Calculated properties

According to PBEsol, HfO9Sr3Ti2 in P-3m1 has a Voigt–Reuss–Hill shear modulus of 108.0 GPa, an E_Hill of 269.6 GPa, a stiffness matrix element C11 of 319.2 GPa, a stiffness matrix element C12 of 107.1 GPa and a stiffness matrix element C13 of 113.3 GPa.
According to MACE-MPA-0 (machine-learned potential), ScSnY in P4/nmm has a Voigt–Reuss–Hill shear modulus of 36.62 GPa, an E_Hill of 90.97 GPa, a stiffness matrix element C11 of 97.07 GPa, a stiffness matrix element C12 of 45.56 GPa, a stiffness matrix element C13 of 33.74 GPa and a stiffness matrix element C33 of 109.0 GPa.
At the PET-OMat-S (machine-learned potential) level, MoRh2W in Pmmm shows a Voigt–Reuss–Hill shear modulus of 139.8 GPa, an E_Hill of 357.9 GPa, a polycrystalline Poisson's ratio ν (Hill average) of 0.279, a speed of sound (longitudinal, polycrystalline) of 5.799 km s⁻¹, a speed of sound (shear waves, polycrystal) of 3.208 km s⁻¹ and a Debye temperature derived from elastic moduli of 433.1 K.
According to SevenNet-0 (machine-learned potential), Cu2MnNi in I4/mmm has a Voigt–Reuss–Hill shear modulus of 43.25 GPa, an E_Hill of 116.7 GPa, a stiffness matrix element C11 of 169.7 GPa, a stiffness matrix element C12 of 128.4 GPa, a stiffness matrix element C13 of 99.92 GPa and a stiffness matrix element C33 of 165.5 GPa.
At the PET-OMat-S (machine-learned potential) level, AlNi2Sc in P4/mmm shows a Voigt–Reuss–Hill shear modulus of 45.36 GPa, an E_Hill of 121.4 GPa, a stiffness matrix element C11 of 146.8 GPa, a stiffness matrix element C12 of 106.3 GPa, a stiffness matrix element C13 of 113.8 GPa and a stiffness matrix element C33 of 175.3 GPa.
According to PET-OMAD-S (machine-learned potential), Hf6TaNbAl4 in C2/m has a Voigt–Reuss–Hill shear modulus of 52.48 GPa, an E_Hill of 137.2 GPa, a frequency of the highest optical mode at Γ in the computed cell of 307.2 cm^-1, an E_mix (ref. Hf3NbAl2 and Hf3TaAl2, both P-3m1) of -0.144 meV/atom, a polycrystalline Poisson's ratio ν (Hill average) of 0.307 and a speed of sound (longitudinal, polycrystalline) of 4.194 km s⁻¹.
According to PET-OMat-S (machine-learned potential), AgAs3Sn2 in Cc has a Voigt–Reuss–Hill shear modulus of 16.39 GPa, an E_Hill of 44.09 GPa, a polycrystalline Poisson's ratio ν (Hill average) of 0.345, a speed of sound (longitudinal, polycrystalline) of 3.568 km s⁻¹, a speed of sound (shear waves, polycrystal) of 1.735 km s⁻¹ and a Debye temperature derived from elastic moduli of 189.0 K.
At the PET-OMAD-S (machine-learned potential) level, Al3AsBi3In in R3m shows a Voigt–Reuss–Hill shear modulus of 18.40 GPa, an E_Hill of 48.31 GPa, a stiffness matrix element C11 of 69.11 GPa, a stiffness matrix element C12 of 28.51 GPa, a stiffness matrix element C13 of 27.78 GPa and a stiffness matrix element C33 of 81.64 GPa.